Simulation summary

| Compound | Symmetry | Case | Theory | Remark | Isotropic ¹³C hyperfine coupling a [MHz] | Axial ¹³C hyperfine coupling b (A∥ = a + 2b) [MHz] |
|---|---|---|---|---|---|---|
| C | Fd-3m, #227 | defect pair of substitutional magnesium and a single vacancy, charge -3, spin 1/2, about Ci symmetry, nucleus: C with 3 C at 1.49 to 1.51 Å and 1 Mg at 2.07 Å, with the most spin, mean of 2 alike | r2SCAN on HSE06 geometries | in a test radical the isotropic part was over 25% off the all-electron value | 83.6 | 24.1 |